B19 MoRh (Pmma) | r2SCAN+SOC (remark: not checked against measurements; the lattice has imaginary phonons at 295 K in one or more functionals) | Fermi surface area summed over both spins: 47.3 Å⁻² | mean Fermi velocity: 6.26 ×10⁵ m/s | density of states at the Fermi level: 0.733 states/(eV atom)
Ir (Fm-3m), Ir-site In at the (111) ISF | RPBE on r2SCAN geometries (remark: not checked against measurements) | segregation energy (on the site nearest the fault plane, negative if bound): -0.278 eV
baddeleyite-type HfO2, rhenium substitutional on hafnium, total magnetic moment 2 μB for q = +1 and 3 μB for q = 0 | DD-r2SCAN (remark: a lower electronic state was found; the host also self-traps holes; such values missed their lab check) | vertical emission energy if radiative (hole capture at charge 0): 1.77 eV | vertical photoionization energy (hole release from charge +1): 4.98 eV
4-atom Bi cluster on H-covered Si(100)-(2×1), each dimer atom bearing one H, lowest total energy among the structures sampled, no cluster-surface reaction | r2SCAN+rVV10 (remark: this method missed its lab check; rests on an intact structure that is metastable against reacting with the surface) | binding energy per atom against isolated adatoms (positive if bound): 1.82 eV | energy to detach one atom as an isolated adatom: 3.16 eV